Within PBEsol, BaPd2Sn2 (No. 12) (+2.4% uniaxial strain along [100], other dimensions held) is found to have a near-Fermi-level density of states (DOS, window half-width ≈ 0.2 eV) of 0.549 states/eV per atom, a strain energy of 3.362 meV per atom and an axial stress under uniaxial loading (tensile positive) of 1.831 GPa. Mg3Pd2 (No. 164) was studied in WC, where its near-Fermi-level density of states (DOS, window half-width ≈ 0.2 eV) equals 0.379 states/eV per atom.